First-principles data

[r²SCAN] beta-Ga2O3, beryllium replacing gallium (BeGa), on the 4i site with 4 O neighbours at a mean 1.85 Å: nearest-neighbor Be-O distance (charge state +1) = 1.56 Å, Be off-site displacement, q = +1 = 0.41 Å, nearest-neighbor Be-O distance (charge state 0) = 1.62 Å, Be off-site displacement, q = 0 = 0.19 Å, nearest-neighbor Be-O distance (charge state -1) = 1.64 Å, Be off-site displacement, q = -1 = 0.07 Å
[r²SCAN] orthorhombic PbZrO3, beryllium replacing lead (BePb), on the 4g site with 4 O neighbours at a mean 2.50 Å (remark: this charge state isn't settled): nearest-neighbor Be-O distance (charge state +1) = 1.54 Å, Be off-site displacement, q = +1 = 1.36 Å
[HSE] cubic Y2O3 (space group Ia-3), beryllium replacing yttrium (BeY), on the 8a site with 6 O neighbours at a mean 2.28 Å (remark: this charge state isn't settled): nearest-neighbor Be-O distance (charge state +3) = 1.63 Å, Be off-site displacement, q = +3 = 0.93 Å, nearest-neighbor Be-O distance (charge state +2) = 1.64 Å, Be off-site displacement, q = +2 = 0.90 Å, nearest-neighbor Be-O distance (charge state +1) = 1.71 Å, Be off-site displacement, q = +1 = 0.73 Å
[r²SCAN+rVV10] romarchite (SnO), beryllium replacing tin (BeSn): nearest-neighbor Be-O distance (charge state 0) = 1.60 Å, Be off-site displacement, q = 0 = 1.09 Å
[HSE] ZnO, beryllium replacing zinc (BeZn): nearest-neighbor Be-O distance (charge state 0) = 1.69 Å, Be off-site displacement, q = 0 = 0.01 Å
[DD-RSH-CAM] ZrO2 (space group Pca2_1), beryllium replacing zirconium (BeZr) (remark: this charge state isn't settled): nearest-neighbor Be-O distance (charge state +3) = 1.61 Å, Be off-site displacement, q = +3 = 0.93 Å, nearest-neighbor Be-O distance (charge state +1) = 1.58 Å, Be off-site displacement, q = +1 = 1.02 Å, nearest-neighbor Be-O distance (charge state 0) = 1.62 Å, Be off-site displacement, q = 0 = 0.83 Å
[HSE] cuprite (Cu2O), beryllium replacing copper (BeCu): nearest-neighbor Be-O distance (charge state +1) = 1.49 Å, Be off-site displacement, q = +1 = 0.37 Å, nearest-neighbor Be-O distance (charge state 0) = 1.52 Å, Be off-site displacement, q = 0 = 0.45 Å, nearest-neighbor Be-O distance (charge state -1) = 1.52 Å, Be off-site displacement, q = -1 = 0.48 Å
[DD-RSH-CAM] rutile SnO2 (space group P42/mnm), Be on Sn's site (remark: this charge state isn't settled): nearest-neighbor Be-O distance (charge state +2) = 1.57 Å, Be off-site displacement, q = +2 = 0.84 Å, nearest-neighbor Be-O distance (charge state +1) = 1.60 Å, Be off-site displacement, q = +1 = 0.82 Å, nearest-neighbor Be-O distance (charge state -1) = 1.59 Å, Be off-site displacement, q = -1 = 0.97 Å
[DD-RSH-CAM] alpha-Al2O3, beryllium replacing aluminum (BeAl) (remark: this charge state isn't settled): nearest-neighbor Be-O distance (charge state -1) = 1.61 Å, Be off-site displacement, q = -1 = 0.68 Å